DFT results

clean NiAl(110), surface Ni atom (bonded to H, 6 Al and 4 Ni, and to Al of the adsorbate; level with the adsorbate-free surface's top heavy atom) beside intact adsorbed AlHMe2, coverage = 1.08/nm2 by r2SCAN+rVV10 (remark: partly dissociated, with a bond stretched by over 18%) → bonded Ni–H distance 1.52 Å, smallest bonded Ni–Al distance 2.50 Å, max. Ni-Al bond distance 2.53 Å, shortest Ni-Ni bond distance 2.81 Å, length of the longest nickel–nickel bond 2.92 Å, r(Ni_surf–Al_ads) 2.52 Å
clean (010)-oriented NiSi surface (Pnma convention, b shorter than a and c), surface Ni atom (bonded to H and 5 Si, and to Si of the adsorbate; 0.2 Å above the adsorbate-free surface's top heavy atom) beside intact adsorbed SiH3(NiPr2), coverage = 0.89/nm2 by r2SCAN+rVV10 (remark: the thin slab distorts; the surface is metastable, as it has a lower form) → bonded Ni–H distance 1.60 Å, smallest bonded Ni–Si distance 2.37 Å, max. Ni-Si bond distance 2.60 Å, r(Ni_surf–Si_ads) 2.30 Å